DFT results

Compound & Functional & Remark & Result \\
\hline
gas-phase ligand exchange Ti(N(CH3)2)4 + Al(CH3)2Cl → Ti(N(CH3)2)3Cl + Al(N(CH3)2)(CH3)2 & ωB97M-V//ωB97X-D3(BJ) & not checked against measurements & H(products) − H(reactants) at 298 K -33.5 kJ mol⁻¹; ΔG$_{r}$ at 1 bar and 100 °C -29.1 kJ mol⁻¹; ΔG$_{r}$ at 1 bar and 200 °C -28.5 kJ mol⁻¹; ΔG$_{r}$ at 1 bar and 300 °C -28.1 kJ mol⁻¹; ΔG$_{r}$ at 1 bar and 400 °C -27.8 kJ mol⁻¹ \\
gas-phase proton-transfer reaction SiHCl$_{3}$ + CH$_{3}$SH → SiHCl$_{2}$SCH$_{3}$ + HCl & r2SCAN-D4//ωB97X-D3(BJ) & - & H(products) − H(reactants) at 298 K 28.3 kJ mol⁻¹ \\
reaction SiH$_{2}$I$_{2}$(g) + Si$_{2}$Cl$_{6}$(g) → SiH$_{2}$ISiCl$_{3}$(g) + SiCl$_{3}$I(g) & r2SCAN-D4//ωB97X-D3(BJ) & not checked against measurements & H(products) − H(reactants) at 298 K 3.9 kJ mol⁻¹ \\
the gas-phase protolysis InCp + PH3 → In(PH2) + CpH & PW6B95-D3(BJ)//ωB97X-D3(BJ) & - & H(products) − H(reactants) at 298 K 108.8 kJ mol⁻¹ \\